DFT results

Compound & Symmetry & Theory & Computed electronic band gap [eV] \\
\hline
TiSiO$_{4}$ (titanium orthosilicate) & No. 65 & GLLB-SC & 3.01 \\